DFT results

r2SCAN gives Sc6Ga2N (No. 225) ((001) plane strained biaxially by +0.5%) a mass per unit volume of 4.137 g/cm^3, an average nearest-neighbor distance ⟨dNN⟩ of 2.371 angstrom, a smallest first-neighbour distance of gallium of 3.104 angstrom, a longest Ga bond length in the first coordination shell of 3.118 angstrom and a relative change in the (001) interplanar spacing of -0.428 %. PBEsol gives Au2SnCuIn2 (No. 5) a mass per unit volume of 11.22 g/cm^3, an average nearest-neighbor distance ⟨dNN⟩ of 2.751 angstrom, a unit cell dimension a of 9.659 angstrom, a lattice parameter b of 5.248 angstrom, a length of lattice vector c of 5.191 angstrom and a β (conventional cell) of 115.0 °. r2SCAN predicts that Ga7Sb5As2 (No. 160) has a mass per unit volume of 5.458 g/cm^3, an average nearest-neighbor distance ⟨dNN⟩ of 2.571 angstrom, a unit cell dimension a of 4.251 angstrom, a length of lattice vector c of 72.73 angstrom and an average distance from the Sb site to its 4 nearest neighbors of 2.629 angstrom. r2SCAN gives B5P4Sb (Imm2) a mass per unit volume of 3.895 g/cm^3, an average nearest-neighbor distance ⟨dNN⟩ of 1.982 angstrom, a unit cell dimension a of 3.302 angstrom, a lattice parameter b of 16.54 angstrom, a length of lattice vector c of 4.679 angstrom and an average distance from the B site to its 4 nearest neighbors of 2.029 angstrom.